Simulation summary

DFT-PBEsol run on ScInS₂ (R3̄m), point defect Pb_In, 1/7 substitution (remark: doubtful) finished: energy of substitution = 0.59 eV
r2SCAN+D3(BJ)-ATM run on SrHgAs2O7 (P-1), Ag substituting for Hg, 1 in 4 finished: total spin magnetic moment of the cell = 1 Bohr magnetons, largest atomic spin magnetic moment = 0.504 Bohr magnetons
r2SCAN+SOC run on Zr₅In (P6̄2m), point defect Pb_In, 1/6 substitution finished: energy of substitution = 0.29 eV
DFT-r2SCAN run on TiNbMo₂Al₁₂ (I4/mmm), point defect V_Al× (next to 8 Al and 4 Mo), 32-atom simulation cell finished: near-Fermi-level density of states (DOS, window half-width ≈ 0.4 eV) = 0.228 states/eV per atom
HSE12 run on Fe₃Co₃Ga₂ (Pmmm) finished: near-Fermi-level density of states (DOS, window half-width ≈ 0.4 eV) = 0.241 states/eV per atom, near-E_F spin polarization = -9.60 %, largest atomic spin magnetic moment = 3.329 Bohr magnetons
BEEF-vdW run on Ag4GaSn (C2/m) finished: near-Fermi-level density of states (DOS, window half-width ≈ 0.4 eV) = 0.296 states/eV per atom
DFT-r2SCAN run on LaPtNi₂Pd₂ (Cmmm) finished: average volume per atom = 16.7 Å3/atom
DFT-HSE06 run on CuI₃ (P1̄), point defect Oᵢ×, 32-atom simulation cell finished: near-Fermi-level density of states (DOS, window half-width ≈ 0.4 eV) = 0.382 states/eV per atom
DFT-r2SCAN run on WSiGe (P3212) finished: ρ_calc = 11.10 g/cc, average distance from each atom to its closest neighbor = 2.607 angstrom, length of lattice vector a = 4.691 angstrom, c = 6.704 angstrom, average nearest-neighbor distance around Si (CN = 10) = 2.668 angstrom, average nearest-neighbor distance around Ge (CN = 10) = 2.671 angstrom
BEEF-vdW run on VTe₅, two-dimensional crystal finished: near-Fermi-level density of states (DOS, window half-width ≈ 0.4 eV) = 0.344 states/eV per atom, near-E_F spin polarization = 41.35 %, largest atomic spin magnetic moment = 1.269 Bohr magnetons
DFT-HSE06 run on Hf4Bi2AsP (P-3m1), neutral Hf vacancy (next to 3 P), 32-atom cell, from the pure elements (remark: doubtful: it includes the strain energy of another functional's geometry) finished: defect formation energy = 2.72 eV
DFT-HSE06 run on Au₃In₄Sn₂ (I4̄m2), point defect Cᵢ×, 45-atom simulation cell finished: near-Fermi-level density of states (DOS, window half-width ≈ 0.4 eV) = 0.305 states/eV per atom
DFT-PBEsol run on ordered W₁.₅Mo₀.₅Cr (P4/mmm), (101) slab, 5.8 Å thick finished: work function φ = 4.29 eV
MS-PBEl run on Ba₂Au₃Si (Pmm2), point defect Si_Au× (next to 3 Au), 24-atom supercell, referenced to the pure elements (remark: doubtful: it includes the strain energy of another functional's geometry) finished: defect formation energy = 0.53 eV
r2SCAN+rVV10 run on 1T-TiSe2 (P-3m1), As substituting for Ti, 1 in 9 finished: energy of substitution = 4.03 eV
BEEF-vdW run on Au₃Ag₁₂In (P4/mmm), point defect In_Ag× (site 4 of 5), 32-atom supercell, referenced to the pure elements (remark: doubtful: it includes the strain energy of another functional's geometry) finished: defect formation energy = -0.03 eV
TASK run on RuAl2 (Fddd), (001) surface, 11.0 Å film finished: work function φ = 4.15 eV
r2SCAN+rVV10 run on Ni₆V₆O₁₉Cl₂ (P1), well-separated dopants (remark: doubtful: it includes the strain energy of another functional's geometry) finished: defect pairing energy (negative when pairing is favourable) = -0.220 eV
DFT-PBEsol run on Ta₃Ru (P4/mmm), point defect Au_Ru, 1/8 substitution finished: energy of substitution = 1.47 eV
r2SCAN+SOC run on Ti₃Se₅ (P1̄), point defect V_Ti× (site 4 of 4), 32-atom supercell, Ti-rich conditions (remark: doubtful: it includes the strain energy of another functional's geometry) finished: defect formation energy = 3.55 eV
PET-OMAD-S+D3(BJ) (machine-learned potential) run on InAl₄GaSe₅S (Cm) finished: formation energy per atom = -0.60 eV per atom
DFT-HSE06 run on Ca₃SeTe₂ (P3̄m1) finished: calculated E_gap = 2.32 eV
HSE12s run on Ta₅Cu₄Ge₄ (I4/m), (101) slab, 6.9 Å thick finished: near-Fermi-level density of states (DOS, window half-width ≈ 0.2 eV) = 0.373 states/eV per atom
DFT-r2SCAN run on YSc3Te8 (C2) finished: ρ_calc = 6.056 g/cc, average distance from each atom to its closest neighbor = 2.931 angstrom, length of lattice vector a = 7.184 angstrom, b = 14.03 angstrom, c = 7.274 angstrom, lattice angle β of the conventional cell = 111.4 °
DFT-HSE06 run on CaSc₄Ni₅ (P4/mmm), (110) slab, 9.0 Å thick (remark: doubtful: it includes the strain energy of another functional's geometry) finished: surface energy per unit area = 1.20 J m⁻²
vdW-DF3-opt2 run on ordered GeSe₀.₅Te₀.₅ (R3m) finished: direction-averaged hole mass m_h (harmonic mean) = 0.258 m_e
GAM run on AgIn₆Bi (P4/mmm) finished: average volume per atom = 27.2 Å3/atom
DFT-PBEsol run on CaLa6Te8 (I4/mmm), neutral Ca interstitial, 30-atom cell, from the pure elements (remark: doubtful) finished: defect formation energy = -1.62 eV
DFT-PBEsol run on PtAu₄Cu₅ (P4/mmm), (101) slab, 11.0 Å thick finished: calculated E_gap = 0.00 eV
r2SCAN+D3(BJ)-ATM run on Ag₅Te₂Se (C2/c), (010) slab, 13.4 Å thick finished: work function φ = 5.31 eV
DFT-r2SCAN run on Cs₄Rb₄Te₃Se (I4mm) finished: K_0 = 12 GPa
BEEF-vdW run on SrSm2Al2O7 (I4/mmm) finished: calculated largest E_g near the Fermi energy = 2.149 eV, calculated energy gap between occupied and unoccupied states = 0.000 eV